the F$_{6}$NiV (01$\bar{1}$2) surface (space group R$\bar{3}$, no. 148) was studied in band alignment (HSE06, as a correction to r²SCAN+rVV10) (remark: about 0.6 eV less on a face of like energy), where its minimum band offset relative to CdTe (HSE06) equals -1.68 eV and its HSE06 conduction band offset relative to CdTe for the most stable surface equals -1.68 eV.
A (100) slab of terbium orthoferrite (TbFeO$_{3}$) (space group Pnma, no. 62) was studied in band alignment (HSE06, as a correction to r²SCAN+U+rVV10) (remark: about 0.5 eV less on a face of like energy), where its minimum band offset relative to CdTe (HSE06) equals 0.93 eV.
the AsOYZn (102) surface (space group P4/nmm, no. 129) was studied in band alignment (HSE06, as a correction to r²SCAN+rVV10), where its minimum band offset relative to CdTe (HSE06) equals -1.37 eV, its HSE06 valence band offset (hole barrier) from CdTe at the most stable surface equals -1.37 eV and its HSE06 conduction band offset relative to CdTe for the most stable surface equals 1.61 eV.
Within band alignment (HSE06, as a correction to r²SCAN+rVV10), the (110) surface of Y3CoO6 (space group Cmc21) is found to have a minimum band offset relative to CdTe (HSE06) of 0.21 eV, a HSE06 valence band offset (hole barrier) from CdTe at the most stable surface of 0.21 eV and a HSE06 conduction band offset relative to CdTe for the most stable surface of 1.53 eV.